Simulation summary

compound	functional	remark	electronic dielectric constant	static dielectric constant
glassy Si27.4Zn4.1P2.7O65.8	r²SCAN+rVV10	a learned potential made the glass; the cells have voids	2.20	4.39
amorphous Zr90Ti10 oxide	r²SCAN+rVV10	a learned potential made the glass	4.88	25.0